With r²SCAN, we obtain for interstitial H next to interstitial O in HfO2 [Pca21] (charge -1, at a 3-fold site of O, C1 symmetry) a H...O separation between the hydrogen of the defect and the closest acceptor it points towards of 1.604 Å, an O–H bond length at the defect of 0.985 Å and a total spin moment m_spin of 0 μB.
With r²SCAN, we obtain for the H(i)–Y(Ge) complex in α-quartz germanium dioxide [P3121, no. 152] (charge 0, C1 symmetry, atom: the defect's H, with 1 O as neighbours) a H···O distance to the nearest acceptor that the O–H bond points toward of 2.02 Å, an O···O separation in the O–H···O contact with the nearest acceptor that the bond faces of 3 Å and a donor–hydrogen–acceptor angle for O–H and the nearest acceptor it faces (O) of 177 deg.